MS0 run on Zn2SiGeP2Sb2 (space group #1), superlattice with a 2 + 2 repeat finished: calculated bandgap = 1.02 eV
HSE06 run on B2 MgLi (space group Pm-3m) finished: calculated bandgap = 0.00 eV
GFN1-xTB (tight binding) run on zinc-blende SiC finished: calculated bandgap = 1.93 eV [experiment: band gap 2.3 eV (3C, indirect)]
AK13 run on silver scandium aluminum oxide Ag2ScAlO4 (space group #10), superlattice with a 1 + 1 repeat finished: calculated bandgap = 2.32 eV